β-Si3N4 (space group P63/m), Si on N's site next to a vacancy of N, on the N site with 3 Si neighbours at a mean 1.73 Å and the N site with 3 Si neighbours at a mean 1.74 Å, net spin 0 μB at charge +2 and 1 μB at charge +1, in a metastable form at charge +2 / DFT (r2SCAN) (remark: such values missed their lab check) / emission FWHM at 0 K for electron capture in charge state +2: 0.58 eV
missing O atom near the interface of amorphous SiO$_{2}$ with amorphous InGaZnO$_{4}$, atomistic model 2, a-SiO$_{2}$ side, 4.4 Å from interface 2, site with 2 Si nearest neighbors / DFT (r2SCAN) (remark: one site in one model; one charge is only metastable; the same calculation in HSE06 missed its lab check) / (+2/+1) charge transition level above the a-InGaZnO$_{4}$ VBM: 1.82 eV / (+1/0) charge transition level above the a-InGaZnO$_{4}$ VBM: -0.14 eV
w-AlN, Sb-on-Al substitution (SbAl), in the q = +2 charge state / HSE06 (partly with r2SCAN force constants) + T-matrix (remark: not checked against measurements; the defect's scattering is probably a little low; a weak resonance can come from the cell's size) / resonance frequency for phonon scattering: 4.2 THz
otherwise hydrogen-covered silicon (110) surface, reaction SbH3(g) → SbH2* + H* (dissociative adsorption) at two bonded surface atoms (bare Si and bare Si), in-plane supercell area 1.25 nm² / rev-vdW-DF2//r2SCAN+rVV10 (remark: not checked against measurements) / pre-reaction adsorption energy, negative when bound: -0.50 eV / overall reaction energy, from the separated reactants to the product: -2.53 eV
Cl-terminated Si(001)-(2×1) with a subsurface Ge neighbour (one atom, just below the reaction site), reaction GeH4(g) + Cl* → H* + GeH3Cl(g) (exchange with a surface group; the two bonds swap partners) at a surface Si atom, in-plane supercell area 2.36 nm² / rev-vdW-DF2//r2SCAN+rVV10 (remark: not checked against measurements) / pre-reaction adsorption energy, negative when bound: -0.11 eV / reaction energy ΔE, separated reactants → separated products: 0.25 eV / reaction energy to the adsorbed product state, referenced to the separated reactants, before desorption: 0.28 eV / E$_{des}$ (product): -0.03 eV
SiHI3 adsorbed on Ni-terminated δ-Ni2Si(100) (axes b < a < c) / detailed balance with unit sticking on optB88-vdW//rev-vdW-DF2 (remark: the same calculation in rev-vdW-DF2 missed its lab check on binding energies; some starts fell apart, so it may be short-lived) / log10 of the thermal desorption rate constant k$_{des}$ in s⁻¹ at 200 °C: -7.2 / log10 of the thermal desorption rate constant k$_{des}$ in s⁻¹ at 300 °C: -3.0 / log10 of the thermal desorption rate constant k$_{des}$ in s⁻¹ at 400 °C: -0.1
underdense amorphous InGaZnO$_{4}$ of density 5.53 g/cm³, Ga atom (bonded to 4 O at 1.81 to 1.90 Å), defect-free quenched configuration #8 / r2SCAN with semicore states (remark: such values missed their lab check; a learned potential made the glass) / C_Q(⁷¹Ga): 20.3 MHz
B-Ta$_{2}$O$_{5}$, Ir-on-Ta substitution (IrTa) / hybrid DFT (HSE06) / lowest stable charge state: -2 e
the reaction cyclo[C(C(CH)(CH3))CCHC(CH3)(O)CHCH]* → cyclo[C(C(C)(CH3))CCHC(CH3)(O)CHCH]* + H* on Ru(10-11) / r2SCAN+rVV10//rev-vdW-DF2 (remark: the same calculation in rev-vdW-DF2 missed its lab check) / transition-state energy relative to the adsorbed reactant: 0.57 eV
In2O3 (Ia-3) with Al on 3.12% of the In sites (9.5×10²⁰ cm⁻³), periodic array of neutral dopants, site beside 6 O, at the undoped r2SCAN lattice, site symmetry -3, no spin-orbit coupling / LAK on r2SCAN geometries (remark: the same calculation in HSE06 missed its lab check; another form is close in energy, and other methods may prefer it) / theoretical doping-induced band gap change between the host-like band edges: -0.011 eV
Ge-I, substitutional Cu impurity (CuGe), lowest-energy configuration for each charge state / DFT (r2SCAN) (remark: the spin is unsure) / relaxation volume ΔV$_{rel}$ of the 0 charge state: -3.9 Å3 / formation energy sensitivity to equibiaxial tensile strain in the (001) plane for the defect with charge 0, ∂E$_{form}$/∂ε: 23 meV/% / strain coefficient of the formation energy for uniaxial stress along [110], tension positive, charge state q = 0: 11 meV/%
Mo (110), bare, reaction MoCl5 → MoCl4* + Cl* at a full inhibitor layer of 3-hexyne (bound by hexyne → C6H9* + ½ H2; 3.3 per nm²), less one molecule per cell,, A = 1.54 nm², P = 10 Pa / transition-state theory on r2SCAN+rVV10 (remark: not checked against measurements; an unconfirmed saddle; other bonds change too; the product can fall back, so it assumes a further step that takes 1 s; with estimated vibrations) / log10 of net reaction events per site per second at 250 °C, disregarding competing reactions: 3.6 / log10 of net reaction events per site per second at 400 °C, disregarding competing reactions: 2.9 / log10 of net reaction events per site per second at 550 °C, disregarding competing reactions: 2.4